With LAK, we obtain for V2MoSe8 (space group Cmm2) (remark: doubtful: it includes the strain energy of another functional's geometry) a ΔE_f of -0.3 eV per atom.

Calculations on UNi5Al2 (space group I4/mmm) with r²SCAN (remark: doubtful) yield a ΔE_f of -0.4 eV per atom.

With AM05, we obtain for MgGa2Te4 (space group I422) (at 4 GPa) a near-Fermi-level density of states (DOS, window half-width ≈ 0.2 eV) of 0.093 states/eV per atom.

Calculations on beta-Lu2Si2O7 (+3.38% shear strain between [001] and [010]) with PET-OMAD-S (machine-learned potential) yield a strain-induced change in total energy of 3.178 meV per atom and a shear stress σ_s of 2.288 GPa.

With r²SCAN, we obtain for Au3Ag4Co2In3 (space group P3m1) a ΔE_f of 0.1 eV per atom.

Calculations on HgN3 (space group P21/c) (at 1.5 GPa) with r2SCAN+D3(BJ) yield a directionally averaged hole effective mass (harmonic mean) of 0.684 m_0.

With PBE0, we obtain for Na2AgBiS4 (space group P4/n) (P-4 order with 33% unlike pairs) (remark: doubtful) a computed bandgap of 1.0 eV.

Calculations on ordered Si0.5Ge0.5SbSe3 (space group R-3) (R-3 order with 100% unlike pairs) with revPBE0 (remark: doubtful: it includes the strain energy of another functional's geometry) yield a ΔE relative to the R3 configuration of -0.062 meV per atom.

Calculations on Cd7BeS6Se2 (space group P3m1) (-1% biaxial strain in the (11-20) plane) with HSE06 yield a strain component in the direction normal to (11-20) of 1.168 %.

With HSE06, we obtain for MgTi3Ru4 (space group R-3m) (-1% biaxial strain in the (0001) plane) a near-Fermi-level density of states (DOS, window half-width ≈ 0.2 eV) of 0.522 states/eV per atom, a strain-induced change in total energy of 3.290 meV per atom and an average in-plane normal stress (+ tensile, − compressive) of -3.140 GPa.

With HSE06, we obtain for NbRuCoGa (space group F-43m) (on the lattice of NbRuCoAl) a computed bandgap of 0.0 eV.

Calculations on BaCu2O2 (space group I41/amd) (-3% biaxial strain in the (110) plane) with r²SCAN yield a computed min. direct gap of 1.355 eV.